Calculated properties

| Formula | Space group | Case | Theory | Remark | Result |
|---|---|---|---|---|---|
| free-standing (100) film of 8 cation layers cut from body-centred tetragonal (P42/mnm) ZnO | - | indices in the a, b, c = 5.5, 5.5, 3.3 Å setting, adsorbate-free | r2SCAN+rVV10 | not checked against measurements | spacing between cation layers 1 and 2 (counted from the surface, mean of both faces) 2.620 Å; spacing between cation layers 2 and 3 (counted from the surface, mean of both faces) 2.721 Å; spacing between cation layers 3 and 4 (counted from the surface, mean of both faces) 2.743 Å; spacing between cation layers 4 and 5 (counted from the surface, mean of both faces) 2.744 Å |
| aqueous cleavage of the B-N bond of B(OH)2-NHBH2 (a cluster model of boron nitride) by HF with H3O⁺ | - | associative mechanism, not the lowest pathway located, 3 additional explicit waters, preformed etchant complex at 1 mol/L | ωB97M-V/SMD//B3LYP-D4 | this method missed its lab check | Gibbs energy barrier at 25 °C (largest rise from the reactants or any minimum reached first) 61.1 kJ/mol |
| wurtzite AlN (0001) slab model (space group P63mc, 3 cation layers, no substrate) | - | bare, faces named by its polarization as cut | PBEsol on r2SCAN+rVV10 geometries | not checked against measurements; the film left that phase as it relaxed, and what it became depends on the search | excess energy per surface area (mean of both faces, relative to the crystal) 1.843 J/m²; energy relative to the bulk wurtzite (P63mc) phase 638.8 meV per cation; vacuum level at the polarization's positive face minus that at its negative face 0.00 eV |
| cubic tungsten | Im-3m | unsupported 3.01-nm-thick nanosheet with (100) faces, made, conduction along [011] at 300 K, 19 atomic planes thick | PBEsol + non-self-consistent spin-orbit coupling on rescaled r2SCAN geometries | not checked against measurements | ballistic conductance per width 22.6 G₀/nm; ballistic conductance per cross-sectional area 0.585 ×10¹⁵ S/m²; ratio to the bulk's ballistic conductance per area 0.710; ratio to the bulk's conductivity (at the same constant relaxation time) 0.376 |
| hexagonal Ba<sub>5</sub>Ga<sub>5</sub>Pb | P-6m2 | relaxed using the r2SCAN functional | LAK | - | mean Fermi velocity 4.91 ×10⁵ m/s |
| 4H-silicon carbide | - | O in an interstitial position neighboring a B atom occupying a C lattice site, 4H polytype, charge 0, spin 1/2, on the hexagonal site of C, about Cs symmetry, nucleus: B with 1 O at 1.40 Å and 3 Si at 1.89 to 2.09 Å, part of the defect and with the most spin | PBEsol on HSE06 geometries | this charge is never the stable one | isotropic ¹¹B hyperfine coupling a 22.8 MHz; axial ¹¹B hyperfine coupling b (A∥ = a + 2b) 27.1 MHz; quadrupole coupling eQVzz/h of ¹¹B -2.36 MHz; net spin on the atom (in its Voronoi cell) 0.393 electrons |
| the gas-phase reaction GeMe3(O2CH) → GeHMe3 + CO2 | - | - | transition-state theory on r2SCAN-D4//PBE0-D3(BJ) | not checked against measurements | log10 of the high-pressure rate constant in s⁻¹ (200 °C) -6.7; log10 of the high-pressure rate constant in s⁻¹ (300 °C) -3.2; log10 of the high-pressure rate constant in s⁻¹ (400 °C) -0.8 |
| β-Si<sub>3</sub>N<sub>4</sub>(0001) surface terminated with 6.0 NH<sub>2</sub> and 6.0 NH per nm² | - | band of the symmetric N-H stretch of hydrogen-bonded NH2 bonded to Si (the lower in wavenumber of 2 such; 2 modes per cell) at the reacting site after the step N-MoF5* + N2H4 → N-MoF4(NHNH2)* + HF (earlier: MoF6 binds at N-H and loses F as HF; one surface proton had also moved), cell area 1.5 nm² | rev-vdW-DF2 | not checked against measurements; the product may have lower forms | infrared intensity (per cell, field normal to the surface) 16 km/mol |
| reaction Hf(NCO)<sub>2</sub>(g) + e⁻ → Hf(NCO)⁻(g) + NCO(g) | - | - | B2GP-PLYP-D3(BJ)//ωB97X-D3(BJ) | not checked against measurements | thermochemical threshold energy at 0 K 5.10 eV |
| (2×4) mixed-dimer phase of the bare GaP(001) surface | - | reaction Ga(CH3)3(g) → Ga(CH3)2* + CH3* (dissociative adsorption; Ga(CH3)2 goes to the P atom and CH3 to the Ga atom) at the two atoms of one dimer (bare Ga and bare P), 2.36 nm² surface cell | r2SCAN+rVV10 | - | length of the new Ga-P bond in the product 2.30 Å; length of the new C-Ga bond in the product 1.99 Å |
| gaseous Si(allyl)Cl3⁻ | - | doublet, anion of: (allyl)trichlorosilane | ωB97X-D3(BJ) | - | lowest Hirshfeld spin population on one Cl atom 0.05; highest Hirshfeld spin population on one Cl atom 0.18 |
| α-quartz SiO2 | P3221 | Ir on Si's site, charge +2, spin 1/2, about C2 symmetry, nucleus: O with 2 Si at 1.58 to 1.63 Å, 3.89 Å from the atom with the most spin, mean of 2 alike | DD-PBE0 on HSE06 geometries | - | isotropic ¹⁷O hyperfine coupling a -0.23 MHz; axial ¹⁷O hyperfine coupling b (A∥ = a + 2b) -0.78 MHz; quadrupole coupling eQVzz/h of ¹⁷O -5.65 MHz; net spin on the atom (in its Voronoi cell) 0.003 electrons |
| Pca2₁ HfO<sub>2</sub> with 6.25% Ce on the cation sites | - | (001) film, in-plane biaxial strain +2%, a single quasi-random Hf<sub>30</sub>Ce<sub>2</sub>O<sub>64</sub> configuration | LDA | not checked against measurements | lattice constant a 5.304 Å; lattice constant b 5.106 Å; lattice constant c 4.960 Å |
| BF<sub>2</sub>I → BFI + F (gas phase) | - | - | B2GP-PLYP-D3(BJ)//ωB97X-D3(BJ) | not checked against measurements | bond dissociation energy at 0 K 7.04 eV |
| gas-phase formation of Rh(CH<sub>2</sub>CHCH<sub>2</sub>)<sub>2</sub>Cl and CH<sub>3</sub>CHCH<sub>2</sub> from Rh(CH<sub>2</sub>CHCH<sub>2</sub>)<sub>3</sub> and HCl by protonolysis | - | - | ωB97M-V//ωB97X-D3(BJ) | this method missed its lab check on activation energies | activation enthalpy at 298 K (from separated reactants, singlet path) 41.3 kJ/mol |
| the gas-phase dissociative ionization e⁻ + RuH(PF3)2 → RuH(PF3) + PF3⁺ + 2 e⁻ | - | - | r2SCAN-D4//ωB97X-D3(BJ) | not checked against measurements | thermochemical threshold energy at 0 K 12.87 eV |
| the C40 VSi2(0001) / 2.8 O atoms per nm² / C40 VSi2(0001) junction | - | listed from the bottom up, close-packed rows parallel | r2SCAN | this method missed its lab check; an idealized interface | work of separation (at the weakest cut) 2.77 J/m² |
| ScSi(010) slab with one F atom substituted at the Si site 2.1 Å below its Sc-terminated surface | - | axes c < a < b, F relaxes off the site | rev-vdW-DF2 | - | height of F above the clean surface's top atoms -2.89 Å; displacement of F from the lattice site 0.96 Å; distance from F to the nearest Sc 2.06 Å; Bader charge of F -0.87 e; largest displacement of a host atom 0.15 Å |
| amorphous-phase HfO<sub>2</sub>, θ(F) = 6.7 nm⁻² | - | ligand transfer F* + Ga(NMe2)3 → NMe2* + GaF(NMe2)2, which hands NMe2 to a top Hf atom (originally bonded to 5 F and 1 O), 1.19 nm² surface cell | transition-state theory on ωB97M-V//r2SCAN+rVV10 | r2SCAN+rVV10 missed its lab check on barriers; a higher saddle may lie on the way; a lower path may exist; one patch of a glass that a learned potential made; the products lie above the transition state; the surface is metastable, as it has a lower form | log10 of the rate constant of crossing the barrier in s⁻¹ (from the adsorbed state, 150 °C) -9.7; log10 of the rate constant of crossing the barrier in s⁻¹ (from the adsorbed state, 250 °C) -5.3; log10 of the rate constant of crossing the barrier in s⁻¹ (from the adsorbed state, 350 °C) -2.3 |
| gaseous Cu(NEt2) | - | - | ωB97M-V//PBE0-D3(BJ) | - | ground-state spin multiplicity 1 |
| AbC/AcB structure of antiparallel (AP) bilayer SnS<sub>2</sub> | - | layers pressed together at 8 GPa, registry given from bottom to top, anions as capital letters | r2SCAN+rVV10 | not checked against measurements | interlayer spacing between the facing atomic planes 2.416 Å; electrostatic potential step (vacuum above minus below) 78.5 mV; interlayer shear mode of rigid layers 41.8 cm-1; interlayer breathing mode of rigid layers 70.0 cm-1; mean electrostatic potential at the upper layer's atoms minus the lower's 76.8 mV; electron transfer from the lower layer to the upper -2.97 ×10¹² cm⁻² |
| Ge | Fd-3m | Ge vacancy at the 90° Shockley partial, Burgers vector 1/6⟨112⟩, line along ⟨110⟩, glide plane (111), core structure: glide set, with the double-period reconstruction, one defect per 16.1 Å of line | r2SCAN | - | distance of its best site from the core's centre (charge -1) 1.0 Å; excess Voronoi volume of its best site in the clean core (charge -1) 0.6 % |
| single Bi atom on freestanding monolayer 1H-MoSe<sub>2</sub> with one Mo and three adjacent Se atoms removed from the upper face | - | deposited from above, final relaxed position, 77 atoms in the periodic sheet | r2SCAN+rVV10 | - | highest filled level relative to the vacuum (on the atom's side) -5.17 eV; lowest empty level relative to the vacuum (on the atom's side) -4.68 eV |
| otherwise H-covered Si(001)-2×1 | - | reaction SiH3CH3(g) → SiH3* + CH3* (dissociative adsorption; SiH3 goes to the Ge atom and CH3 to the Si atom) at neighbouring atoms of two dimers in one row (bare Si and bare Ge), 2.36 nm² cell | transition-state theory on rev-vdW-DF2//r2SCAN+rVV10 | r2SCAN+rVV10 missed its lab check on barriers | log10 of the rate constant of crossing the barrier in s⁻¹ (from the adsorbed state, 800 °C) 6.8; log10 of the rate constant of crossing the barrier in s⁻¹ (from the adsorbed state, 1000 °C) 7.6 |